First-principles data

| compound | system | theory | remark | result |
|---|---|---|---|---|
| Mn substituting for Si at the coincidence interface of C54 TiSi2(001) with Si-terminated 3C-SiC(111) | solute density one per 0.59 nm², 3:7 coincidence cell, 10.7° rotation, SiC strained by 1.6% and 1%, cell setting with a shortest and c longest | r2SCAN | not checked against measurements; an idealized interface, with no sites tried inside the SiC; includes a transfer of charge that parted faces wouldn't have | energy change on moving a substitutional solute atom from bulk TiSi$_2$ to the SiC fracture surface -0.94 eV |
| S substituting for Si at the metastable form of the coincidence interface of C54 TiSi2(001) with N-terminated TiN(111) | solute density one per 1.38 nm², 7:19 coincidence cell, 4.2° rotation, TiN strained by -3.1% and -3.6%, cell setting with a shortest and c longest | r2SCAN | not checked against measurements; an idealized interface, with no sites tried inside the TiN; the clean interface may be only metastable; the host has moments that may be an artifact; the conductor would break within itself first; the fracture surfaces are metastable | free-surface segregation energy from a substitutional site in bulk TiSi$_2$ (negative if bound), solute on the TiSi$_2$ fracture surface -3.17 eV |